DFT results

compound, system, theory, remark, number of N lattice sites left unoccupied, number of Si lattice sites left unoccupied
Si3N4, "struck Si lattice atom, β-Si3N4 structure, bonded to 4 N, 182-atom cell at 0 K, kicked about 3° off [0001], 31° from pointing at a bonded neighbour, on a line that passes 0.1 Å from the Si atom 2.9 Å ahead, one trajectory after a recoil of 106 eV", r2SCAN molecular dynamics, there may be one vacancy fewer, 2, 1